Simulation summary

r2SCAN meta-GGA gives Nb substituting for Ti in Mg2TiIr5B2 [P4/mbm] (1 in 4) (remark: doubtful) an energy of substitution of 1.06 eV. HSE06 hybrid DFT predicts that orthorhombic perovskite NbSrO3 has a computed band gap of 0.00 eV. GGA-PBEsol gives the (1 0 0) surface of Au4Pd3Y [Immm, No. 71] (7.9 Å thin film) a surface energy γ of 1.50 J m⁻². rVV10 gives the (0 1 0) surface of Li2S [Pnma, No. 62] (9.4 Å thin film) (remark: doubtful: it includes the strain energy of another functional's geometry) a surface energy γ of 0.71 J m⁻².